{"formula": "Mg₅Pt₆In(001) surface", "sg": "Immm", "case": "slab thickness = 6.3 Å", "xc": "PBEsol", "γ_surf [J/m^2]": 1.64}
{"formula": "Rb₂KMnF₆", "sg": "I4/m", "case": "O atom occupying a F lattice site (4-fold site), 1/18 substitution", "xc": "HSE06", "a-axis length [Å]": 6.183, "c-axis lattice parameter [Å]": 9.177, "average distance from the dopant site to its nearest neighbor [Å]": 1.678, "relative change in mean atomic volume [%]": -0.967}
{"formula": "AuInTe₂", "sg": "Pccm", "xc": "r2SCAN+D3(BJ)", "hole effective mass mh* harmonically averaged over directions [m_e]": 0.395}
{"formula": "La₂Ir₄GeAs₃", "sg": "P-4m2", "case": "Ga atom occupying a Ge lattice site, 1/4 substitution", "xc": "PBEsol", "substitution energy [eV]": 0.13}
{"formula": "CdHg₂S₃(100) surface", "sg": "I-4m2", "case": "slab thickness = 4.1 Å", "xc": "GW (G₀W₀@r2SCAN)", "theoretical Eg^dir [eV]": 3.301}
{"formula": "Ta₂Nb₉(001) surface", "sg": "C2/m", "case": "slab thickness = 6.2 Å", "xc": "PBEsol", "mean density of states in a window of roughly ±0.2 eV centred on EF [states/eV per atom]": 1.004}
{"formula": "Li₂CuSn₂", "case": "slab cut parallel to the (001) plane, t ≈ 10 Å, outermost Li atoms replaced with Zn", "xc": "PBEsol", "E_vac − EF [eV]": 4.41}
{"formula": "MgSc₄PtCu₂", "sg": "R-3m", "case": "neutral vacant Sc site (8-fold site), calculated in a cell of 32 atoms", "xc": "HSE06", "mean density of states in a window of roughly ±0.4 eV centred on EF [states/eV per atom]": 0.577}
{"formula": "TaWMo3S10", "sg": "Cm", "case": "sheet, 2 layers", "xc": "rVV10", "cleavage energy [J/m^2]": 0.51}
{"formula": "CoGe", "sg": "Pnma", "case": "(001) surface, 6.0 Å film", "xc": "HISS", "remark": "doubtful", "E_vac − EF [eV]": 4.58}
{"formula": "cubic BaFeO₃", "case": "Cl atom occupying an O lattice site, 1/24 substitution", "xc": "r2SCAN", "average distance from the dopant site to its 2 nearest neighbors [Å]": 2.341, "relative change in mean atomic volume [%]": 6.716}
{"formula": "CoRhTe₂Br₂", "sg": "Pm", "xc": "rVV10", "remark": "doubtful", "average electron effective mass [m_e]": 0.75}